HfB12 (Fm-3m), Ga substituting for B, 2.08% Ga; r2SCAN meta-GGA; electronic DOS in a window of about ±0.4 eV centered on the Fermi energy 0.112 states/eV per atom